DFT results

Crystal  System  Theory  Remark  Result
SiO2/4H-SiC structure with polar interfaces  C vacancy (charge -2; 1.3 Å into the 4H-SiC from the interface at the Si face (0001) of 4H-SiC; nearest its centre are Si at 1.1 Å, Si at 1.9 Å and Si at 1.9 Å) in a stack  PBEsol on HSE06 geometries  atoms' shifts narrowly missed their lab check; one small model of the interface  initial-state Si 2p binding-energy shift caused by the defect (one atom 1.1 Å from the defect's centre) -1.17 eV; initial-state Si 2p binding-energy shift caused by the defect (mean over 2 atoms 1.9 Å from the defect's centre) -1.47 eV; initial-state Si 2p binding-energy shift caused by the defect (one atom 2.0 Å from the defect's centre) -1.66 eV; initial-state O 1s binding-energy shift caused by the defect (one atom 2.6 Å from the defect's centre) -1.61 eV; initial-state C 1s binding-energy shift caused by the defect (one atom 3.0 Å from the defect's centre, the lower in value of 2 sorts there) -1.18 eV; initial-state C 1s binding-energy shift caused by the defect (mean over 2 atoms 3.0 Å from the defect's centre, the higher in value of 2 sorts there) -0.66 eV
SiO2 on Si3N4  N dangling bond (backed by two Si) with Se in place of the N (charge +1; spin moment 1 μB; 4.2 Å into the amorphous Si3N4 from the interface; nearest its centre are Se at 0.0 Å, Si at 2.2 Å and Si at 2.3 Å) in a stack  PBEsol on HSE06 geometries  atoms' shifts narrowly missed their lab check; one small model of the interface  initial-state Si 2p binding-energy shift caused by the defect (one atom 3.0 Å from the defect's centre) 0.59 eV; initial-state Si 2p binding-energy shift caused by the defect (one atom 3.1 Å from the defect's centre, the lower in value of 2 sorts there) 0.55 eV; initial-state Si 2p binding-energy shift caused by the defect (one atom 3.1 Å from the defect's centre, the higher in value of 2 sorts there) 0.61 eV; initial-state N 1s binding-energy shift caused by the defect (one atom 3.1 Å from the defect's centre, the lower in value of 2 sorts there) 0.44 eV; initial-state N 1s binding-energy shift caused by the defect (one atom 3.1 Å from the defect's centre, the higher in value of 2 sorts there) 0.60 eV; initial-state N 1s binding-energy shift caused by the defect (one atom 3.2 Å from the defect's centre) 0.30 eV
SiO2/Si(111) stack  Si dangling bond (backed by two O and one Si) (charge +1; 1.2 Å into the amorphous SiO2 from the interface; nearest its centre are Si at 0.0 Å, O at 1.6 Å and O at 1.6 Å) in a stack  PBEsol on HSE06 geometries  atoms' shifts narrowly missed their lab check; one small model of the interface  initial-state Si 2p binding-energy shift caused by the defect (one atom 3.5 Å from the defect's centre) 0.53 eV; initial-state O 1s binding-energy shift caused by the defect (one atom 3.6 Å from the defect's centre, the lower in value of 2 sorts there) 0.35 eV; initial-state O 1s binding-energy shift caused by the defect (one atom 3.6 Å from the defect's centre, the higher in value of 2 sorts there) 0.56 eV; initial-state O 1s binding-energy shift caused by the defect (one atom 3.7 Å from the defect's centre) 0.57 eV; initial-state Si 2p binding-energy shift caused by the defect (one atom 3.7 Å from the defect's centre) 0.51 eV; initial-state Si 2p binding-energy shift caused by the defect (one atom 3.9 Å from the defect's centre) 0.54 eV
SiO2/Si0.5Ge0.5(001) strained to Si  interstitial H (charge 0; spin moment 1 μB; 1.8 Å into the amorphous SiO2 from the interface; nearest its centre are H at 0.0 Å, Si at 1.5 Å and O at 2.5 Å) in a stack  PBEsol on HSE06 geometries  atoms' shifts narrowly missed their lab check; one small model of the interface; the alloy is an ordered stand-in  initial-state Si 2p binding-energy shift caused by the defect (one atom 1.5 Å from the defect's centre) -0.50 eV; initial-state O 1s binding-energy shift caused by the defect (one atom 2.5 Å from the defect's centre, the lower in value of 2 sorts there) -0.22 eV; initial-state O 1s binding-energy shift caused by the defect (mean over 3 atoms 2.5 Å from the defect's centre, the higher in value of 2 sorts there) 0.00 eV; initial-state Si 2p binding-energy shift caused by the defect (one atom 2.6 Å from the defect's centre) 0.09 eV; initial-state Ge 2p binding-energy shift caused by the defect (one atom 2.7 Å from the defect's centre) -0.17 eV; initial-state O 1s binding-energy shift caused by the defect (one atom 2.7 Å from the defect's centre) 0.20 eV
HfO2/SiO2 gate stack on Si0.75Ge0.25(001) biaxially strained to Si  O vacancy with added H and OH (charge 0; 0.2 Å into the amorphous SiO2 from the Si0.75Ge0.25/SiO2 interface at the channel's upper face; nearest its centre are O at 1.0 Å, H at 1.2 Å and Si at 1.5 Å) in a stack  PBEsol on HSE06 geometries  atoms' shifts narrowly missed their lab check; one small model of the interface; the alloy is an ordered stand-in  initial-state Si 2p binding-energy shift caused by the defect (one atom 4.4 Å from the defect's centre) 0.10 eV; initial-state O 1s binding-energy shift caused by the defect (one atom 4.7 Å from the defect's centre) -0.14 eV; initial-state Si 2p binding-energy shift caused by the defect (one atom 4.7 Å from the defect's centre) -0.09 eV; initial-state Si 2p binding-energy shift caused by the defect (one atom 4.8 Å from the defect's centre) -0.10 eV; initial-state Si 2p binding-energy shift caused by the defect (one atom 5.2 Å from the defect's centre, the lower in value of 2 sorts there) -0.05 eV; initial-state Si 2p binding-energy shift caused by the defect (one atom 5.2 Å from the defect's centre, the higher in value of 2 sorts there) 0.01 eV